Ti2WIn (space group P4/mmm) / HISS / lowest ω_opt(Γ) (< 0 if imaginary): 122.6 1/cm
InCdAsTe (space group R3m) / DFT-PBEsol / lowest ω_opt(Γ) (< 0 if imaginary): 32.53 1/cm